At the PBEsol level, PbRuO4 (P-421m) (-3% biaxial strain in the (100) plane) (remark: doubtful: the average over energy may be far from the value at the Fermi level itself, and can even change the other way) shows a density of states within about 0.4 eV of the Fermi level of 0.447 states/eV per atom. According to WC, ordered Mg0.5Cd0.5CuO2 (Pm) (ordered Pm structure with 62% unlike-atom pairs) (remark: doubtful) has a density of states within about 0.4 eV of the Fermi level of 0.701 states/eV per atom. At the PBE level, SnWS2Te2 (Imm2) ((100)-plane biaxial strain: +1%, cell clamped out of plane) shows a density of states within about 0.4 eV of the Fermi level of 0.438 states/eV per atom. According to r2SCAN, Ta5NbV2C8 (P2/m) has a density of states within about 0.4 eV of the Fermi level of 0.371 states/eV per atom. According to LDA, TiNi6Ir2Si3 (Pm) has a density of states within about 0.4 eV of the Fermi level of 0.473 states/eV per atom. At the PBE level, Ni2Pt2Co2RuMn (P4/mmm) (ε_biax = -2.4% in the (001) plane) shows a density of states within about 0.4 eV of the Fermi level of 1.112 states/eV per atom, a spin polarisation near the Fermi level of -4.82 %, a largest spin moment on one atom of 3.332 μB, an energy relative to the unstrained cell of 13.25 meV/atom and a mean in-plane stress, positive in tension of -7.316 GPa. At the r2SCAN level, ordered W0.375Mo0.625N (Cm) (ε_biax = -1% in the (001) plane) shows a density of states within about 0.4 eV of the Fermi level of 0.362 states/eV per atom, an energy relative to the unstrained cell of 3.898 meV/atom and a mean in-plane stress, positive in tension of -6.125 GPa. According to PBE, Sn7Li5 (I4mm) (lattice fixed to that of Ir5Sn7) has a density of states within about 0.4 eV of the Fermi level of 0.364 states/eV per atom. According to PBEsol, Ru3CaSr2O9 (Cmmm) has a density of states within about 0.4 eV of the Fermi level of 0.613 states/eV per atom, a spin polarisation near the Fermi level of 1.92 % and a largest spin moment on one atom of 0.784 μB. According to PBE, Sn8Cu3Au5 (C2/m) has a density of states within about 0.4 eV of the Fermi level of 0.369 states/eV per atom, a shear modulus (Hill average) of 24.99 GPa, a Young's modulus (Hill average) of 67.46 GPa, a Poisson's ratio (Hill average) of 0.350, a longitudinal speed of sound in a polycrystal of 3.292 km/s and a transverse speed of sound in a polycrystal of 1.582 km/s. According to r2SCAN, InAgO (C2/c) has a density of states within about 0.4 eV of the Fermi level of 0.220 states/eV per atom. According to PBE, V2WNbO8 (P2/m) (ε_[100] = +0.75%, uniaxial) has a density of states within about 0.4 eV of the Fermi level of 0.493 states/eV per atom, a spin polarisation near the Fermi level of 68.80 %, a largest spin moment on one atom of 1.630 μB, an energy relative to the unstrained cell of 0.259 meV/atom and a uniaxial stress, positive in tension of 1.168 GPa. According to r2SCAN, GaB12C2 (R-3m) (remark: doubtful: the average over energy may be far from the value at the Fermi level itself, and can even change the other way) has a density of states within about 0.4 eV of the Fermi level of 0.122 states/eV per atom. At the PBE level, V4TiSi3 (I4/mcm) shows a density of states within about 0.4 eV of the Fermi level of 0.851 states/eV per atom. At the LDA level, spinel Ni2CoS4 (Fd-3m) shows a density of states within about 0.4 eV of the Fermi level of 0.514 states/eV per atom. According to LDA, Co3S4 (Fd-3m) has a density of states within about 0.4 eV of the Fermi level of 0.601 states/eV per atom. According to PBEsol, Zr10Al3As3 (P-62m) (on the lattice of Zr10Al3Sb3) has a density of states within about 0.4 eV of the Fermi level of 0.627 states/eV per atom. According to PBEsol, WAsO4 (I4_1/a) has a density of states within about 0.4 eV of the Fermi level of 0.412 states/eV per atom. According to LDA, Fe5B2Si (I4/mcm) (-0.8% biaxial strain in the (001) plane) has a density of states within about 0.4 eV of the Fermi level of 0.921 states/eV per atom, a spin polarisation near the Fermi level of -40.59 % and a largest spin moment on one atom of 1.883 μB. According to r2SCAN, Bi7Pt4Sb (R3) (+5.4% [1-100]/[11-20] shear strain) has a density of states within about 0.4 eV of the Fermi level of 0.341 states/eV per atom. At the TPSS level, Bi2Au3PS6 (P-3m1) (remark: doubtful) shows a density of states within about 0.4 eV of the Fermi level of 0.239 states/eV per atom. At the PBE level, Al6Ni5Rh (P4/mmm) shows a density of states within about 0.4 eV of the Fermi level of 0.411 states/eV per atom. According to LAK, cubic ScB12 ((110)-plane biaxial strain: -2.25%, cell clamped out of plane) has a density of states within about 0.4 eV of the Fermi level of 0.072 states/eV per atom, an energy relative to the unstrained cell of 16.20 meV/atom and a mean in-plane stress, positive in tension of -14.87 GPa. At the r²SCAN+rVV10 level, MoV2S6 (P4_2/mnm) shows a density of states within about 0.4 eV of the Fermi level of 0.706 states/eV per atom.